Simulation summary

KInOSe (space group Pmm2) was studied in LAK, where its calculated band gap E_g equals 0.0 eV.
Hf₂Co₄SiGe (space group P4/mmm) (superlattice with a 1 + 1 repeat) was studied in LDA, where its DOS within ~0.4 eV of E_F equals 0.753 states/eV per atom.